At the transition-state theory on RPBE//r2SCAN+rVV10 level, the reaction H2Se(g) → SeH* + H* (dissociative adsorption) at two neighbouring rebonded atoms at a step's foot (bare Si and bare Si) on otherwise hydrogen-terminated Si(001) 2x1 surface with rebonded SB-type steps (surface supercell of 4.73 nm²) (remark: r2SCAN+rVV10 missed its lab check on barriers) shows a log10(rate/s⁻¹) per free site from the gas at 1 Torr, 400 °C of 2.4, a log10(rate/s⁻¹) per free site from the gas at 1 Torr, 600 °C of 2.5, a log10(rate/s⁻¹) per free site from the gas at 1 Torr, 800 °C of 2.7 and a log10(rate/s⁻¹) per free site from the gas at 1 Torr, 1000 °C of 2.8.
At the transition-state theory on PBE0-D3(BJ) level, the gas-phase reaction Co(iPr-amd)2 + H2 → CoH(iPr-amd) + HiPr-amd (iPr-amd: N,N'-diisopropylacetamidinato) (remark: not checked against measurements; the saddle lies below the separated products; oxidative addition wasn't searched) shows a log10(k_obs/s⁻¹) under pseudo-first-order conditions, 100 Pa co-reactant, 200 °C of -3.1, a log10(k_obs/s⁻¹) under pseudo-first-order conditions, 100 Pa co-reactant, 300 °C of -2.0 and a log10(k_obs/s⁻¹) under pseudo-first-order conditions, 100 Pa co-reactant, 400 °C of -1.2.
At the transition-state theory on HSE06-D3(BJ)//r2SCAN+rVV10 level, the reaction Cl* + H* → HCl(g) (recombinative desorption) at two bonded surface atoms (Ge-Cl and Ge-H) on otherwise hydrogen-covered germanium (110) surface (surface supercell of 1.36 nm²) (remark: r2SCAN+rVV10 missed its lab check on barriers; the products lie above the transition state) shows a base-10 logarithm of the barrier-crossing rate constant in s⁻¹ at 300 °C of -4.1, a base-10 logarithm of the barrier-crossing rate constant in s⁻¹ at 400 °C of -1.5 and a base-10 logarithm of the barrier-crossing rate constant in s⁻¹ at 500 °C of 0.4.
According to RPBE//r2SCAN+rVV10, the reaction O(surface) + 2 HF(g) → 2 F(surface) + H2O(g) on originally adsorbate-free amorphous InGaZnO₄ following oxygen-to-fluorine exchange (1.7 O removed per nm², 2 F added per O removed) (cell area 1.16 nm²) (remark: not checked against measurements; one patch of a glass that a learned potential made) has a mean energy change of the reaction on going from zero to this coverage of -1.41 eV and a coverage-averaged reaction energy, 0.9 nm⁻² → this coverage of -1.65 eV.